the reaction SiHCl3* → SiCl3* + H* on Si-terminated NiSi2(111) precovered with 15.6 Ni per nm², 1.15 nm² cell / rev-vdW-DF2 (remark: this method missed its lab check on clean surfaces' barriers; only an estimate, as no saddle converged; a reactant or product has no intact minimum) / reverse barrier referenced to the products adsorbed separately: 0.03 eV / apparent activation barrier, referenced to the gas-phase reactant: -1.65 eV / ETS(covered) − ETS(clean), both relative to the gas phase: -1.77 eV
the reaction HCOOH* → HCOO* + H* on Ru(0001) precovered with 1.3 hfac per nm², 1.59 nm² cell, hfac: hexafluoroacetylacetonate / RPBE//rev-vdW-DF2 / reverse barrier referenced to the products adsorbed separately: 1.21 eV
Si3H8(ads) → SiH3SiH2SiH2(ads) + H(ads) on Mo3Si(110) (Si termination, Br precoverage 7.4 nm⁻²), supercell area of 1.35 nm² / r2SCAN+rVV10//rev-vdW-DF2 (remark: the same calculation in rev-vdW-DF2 missed its lab check on clean surfaces' barriers; the layer rearranges into a higher form than its reference, and a lower one may exist; only an estimate, as no saddle converged) / reverse barrier referenced to the products adsorbed separately: 0.86 eV / apparent activation barrier, referenced to the gas-phase reactant: 0.70 eV
the reaction Si2H6* + Cl* → SiH3SiH2* + HCl* on Si-terminated TaSi2(10-12) precovered with 9.2 Cl per nm², 1.53 nm² cell / RPBE//rev-vdW-DF2 (remark: the surface itself rearranges; the layer rearranges into a higher form than its reference, and a lower one may exist; the layer has a lower arrangement that the search missed; the barrier may be too high, as the path starts above the reactants' lowest state; may include a further rebuilding of the surface; the layer is metastable) / reverse barrier referenced to the products adsorbed separately: 2.72 eV
the reaction Si3H8* → SiH3SiH2SiH2* + H* on Co/Si-terminated CoSi(100) precovered with 2.6 acac per nm², 1.56 nm² cell, acac: acetylacetonate / RPBE//rev-vdW-DF2 (remark: the top lies below the separated reactants or products) / reverse barrier referenced to the products adsorbed separately: -0.41 eV / apparent activation barrier, referenced to the gas-phase reactant: -0.26 eV